DFT results

| Compound | Space group | Case | Functional | Remark | Result |
|---|---|---|---|---|---|
| Pt3SSe2Te3 | P3m1, #156 | +2% uniaxial strain parallel to [1-100] | r2SCAN+D3(BJ) | doubtful | density of states within about 0.2 eV of the Fermi energy 0.291 states/eV per atom |
| CoPt2 | Immm | on the lattice of RhPt2 | GGA-PBEsol | - | density of states within about 0.2 eV of the Fermi energy 1.010 states/eV per atom; mean Fermi speed 3.638 10⁵ m/s; spin polarization near the Fermi level -42.25 %; largest local magnetic moment (spin contribution) 2.019 μB |
| AlB2-type ScB2 | - | - | r²SCAN | - | product of resistivity and electron mean free path along the c direction 12.12 10⁻¹⁶ Ω m² |
| AgNi2Cr | P4/mmm, #123 | - | GGA-PBEsol | - | mean atomic volume 12.1 Å³ per atom |
| CuAu | Pm-3m, #221 | - | MACE-MPA-0 (machine-learned potential) | - | relative energy E_rel (reference: I41/amd structure) -11.55 meV/atom |
| PtNb | Pmma, #51 | - | r²SCAN | - | unit-cell parameter a 4.625 angstrom; b 2.789 angstrom; lattice parameter c 5.031 angstrom; mass density 14.74 g cm⁻³; mean nearest-neighbor separation 2.789 angstrom; average distance between Nb and its 12 nearest neighbours 2.845 angstrom |
| Fe8SbAs2P | Imm2, #44 | - | r²SCAN | doubtful | ΔH_f 0.00 eV atom⁻¹ |
| Cd3S2Te | R3m, #160 | - | vdW-DF3-opt1 | - | ΔH_f -0.54 eV atom⁻¹ |
| Ba3HgN2O | P4/mmm | - | HSE | - | theoretical band-gap energy 0.99 eV |
| Zn3MoTi2 | P4/mmm, #123 | - | PBEsol+DMFT | - | maximum dynamically screened moment of a d shell in the paramagnetic state 0.434 μB; largest instantaneous d-shell magnetic moment 1.748 μB; QP mass enhancement 1.440 |
| MoPt2Al | P4/mmm | - | DFT-LDA | without LO-TO splitting | highest Γ-point phonon frequency 346 cm^-1 |
| AgCu3Cl4 | I-42m, #121 | (001)-plane biaxial strain: +0.8% | GFN1-xTB (tight binding) | - | mean atomic volume 22.3 Å³ per atom |
| Bi2ZnCuY2O2 | P-4m2, #115 | - | r²SCAN | - | mass density 7.873 g cm⁻³; mean nearest-neighbor separation 2.501 angstrom; unit-cell parameter a 3.985 angstrom; lattice parameter c 10.05 angstrom; mean distance between the bismuth site and the 4 closest atoms 2.746 angstrom |
| Mo2TiCN2 | P3m1, #156 | - | GGA-PBEsol | - | ΔH_f -0.75 eV atom⁻¹ |
| Pd4Ge | P2/m | - | r²SCAN | - | unit-cell parameter a 4.040 angstrom; b 3.929 angstrom; lattice parameter c 5.370 angstrom; mass density 10.47 g cm⁻³; mean nearest-neighbor separation 2.477 angstrom; average distance between Pd and its 2 nearest neighbours 2.480 angstrom |
| PtAg2Cu | Cmmm | on the lattice of PtPd2Cu | r²SCAN | - | mean nearest-neighbor separation 2.696 angstrom; mean distance between the silver site and the 12 closest atoms 2.721 angstrom |